[r2SCAN] Cs3CdBiTe [Pmc21]: density = 4.93 g/cm3, energy above the lowest-energy combination of other phases = 65 meV/atom, cohesive energy (E_coh) = 2.06 eV atom⁻¹
[r2SCAN] Li₄CaGe₄ [Cmmm], without spin polarization: density = 3.45 g/cm3, cohesive energy (E_coh) = 2.91 eV atom⁻¹, DOS(EF) = 0.299 per eV per atom
[r²SCAN+rVV10] GeSe₂ [Fdd2]: density = 4.38 g/cm3, energy above the lowest-energy combination of other phases = 11 meV/atom, cohesive energy (E_coh) = 3.44 eV atom⁻¹; vs experiment: GeSe2 (amorphous): density 4.16 g/cm³ (293 K); GeSe2 (phase not stated): cohesive energy 3.14 eV per atom (heats of formation)
[r2SCAN] WC-type HfS: density = 10.22 g/cm3, energy above the lowest-energy combination of other phases = -153 meV/atom, cohesive energy (E_coh) = 6.39 eV atom⁻¹, DOS(EF) = 0.06 per eV per atom
[r2SCAN] LaBO₃ [Cc]: density = 4.75 g/cm3, energy above the lowest-energy combination of other phases = 40 meV/atom, cohesive energy (E_coh) = 7.03 eV atom⁻¹; vs experiment: LaBO3 (high-temperature monoclinic, P21/m): density 5.12 g/cm³ (X-ray density)
[r2SCAN] GdSiBO5 [P21/c]: density = 5.31 g/cm3, energy above the lowest-energy combination of other phases = -2 meV/atom, cohesive energy (E_coh) = 6.84 eV atom⁻¹
[r²SCAN+rVV10] Ca₃YCoHf₆Ti₅O₂₈ [P1]: density = 6.65 g/cm3, energy above the lowest-energy combination of other phases = 29 meV/atom, cohesive energy (E_coh) = 7.17 eV atom⁻¹
[r2SCAN] TaNb₆Al [Pmm2]: density = 8.88 g/cm3, energy above the lowest-energy combination of other phases = 26 meV/atom, cohesive energy (E_coh) = 6.35 eV atom⁻¹, DOS(EF) = 0.89 per eV per atom
[r2SCAN] KNaS [Pnma]: density = 2.09 g/cm3, energy above the lowest-energy combination of other phases = -27 meV/atom, cohesive energy (E_coh) = 2.92 eV atom⁻¹
[r²SCAN+rVV10] SrAg₂SiTe₄ [I-42m]: density = 5.78 g/cm3, cohesive energy (E_coh) = 3.43 eV atom⁻¹, DOS(EF) = 0.009 per eV per atom
[PBEsol] LuZrCo₄ [F-43m]: density = 10.39 g/cm3, energy above the lowest-energy combination of other phases = 5 meV/atom, DOS(EF) = 1.04 per eV per atom
[r2SCAN] SrGe2O5 [Cmce]: density = 5.68 g/cm3, energy above the lowest-energy combination of other phases = 19 meV/atom, cohesive energy (E_coh) = 5.21 eV atom⁻¹